Calculated properties

Compound, Symmetry, Method, Average DOS within approximately ±0.2 eV of the Fermi level [states/eV per atom]
WPd₄, "R3̄m, No. 166", r2SCAN-L, 1.262